DFT results

Calculations on a ferroelectric Pca2_1 Hf0.5Zr0.5O2(001) film sandwiched between Mo(110) electrodes under short-circuit conditions (8 cation planes thick, ordered alloy, bcc Mo strained to fit the film, abrupt single-domain model, polarization counted from cubic fluorite, with 1/2 O added for each outermost cation at its top interface, polarized away from the top interface, at the interface that the polarization points toward) with r²SCAN+rVV10 (remark: not checked against measurements; the film reconstructed here) yield a number of contacts per unit area between film Zr and electrode Mo atoms of 13.9 per nm², a minimum distance between Zr in the film and Mo in the electrode of 2.79 angstrom and an avg. contact length, film Zr to electrode Mo of 3.18 angstrom.
Calculations on a shorted capacitor of polar (Pca21) Hf0.5Zr0.5O2 (001) on W(110) and under Mo(110) (8 cation planes thick, ordered alloy, bcc W and bcc Mo strained to fit the film, abrupt single-domain model, polarization counted from cubic fluorite, polarized away from the top interface, at the interface that the polarization points away from) with r²SCAN+rVV10 (remark: not checked against measurements) yield a number of contacts per unit area between film Zr and electrode Mo atoms of 13.9 per nm², a minimum distance between Zr in the film and Mo in the electrode of 2.95 angstrom and an avg. contact length, film Zr to electrode Mo of 3.42 angstrom.
With r²SCAN+rVV10, we obtain for a short-circuited MoN(0001)/Hf0.5Zr0.5O2(001)/MoN(0001) capacitor with a polar Pca2_1 film and N-terminated electrodes (8 cation planes thick, ordered alloy, NiAs-type MoN strained to fit the film, abrupt single-domain model, polarization counted from cubic fluorite, at the interface that the polarization points toward) (remark: not checked against measurements; the electrode is strained by up to 8.1%; an electrode reconstructed) a number of contacts per unit area between film Zr and electrode Mo atoms of 7.6 per nm², a minimum distance between Zr in the film and Mo in the electrode of 3.46 angstrom and an avg. contact length, film Zr to electrode Mo of 3.52 angstrom.